Simulation summary

At the BLYP level, V2SiMoC4 in P3m1, No. 156 shows a density of states within about 0.2 eV of the Fermi level of 0.561 states/eV per atom. According to HSEsol, Co2GaGe in Fm-3m, No. 225 (+3% biaxial strain in the (001) plane) has a density of states within about 0.2 eV of the Fermi level of 0.255 states/eV per atom, a spin polarisation near the Fermi level of -11.64 %, a largest spin moment on one atom of 1.070 μB, an energy relative to the unstrained cell of 17.57 meV/atom and a mean in-plane stress, positive in tension of 8.273 GPa.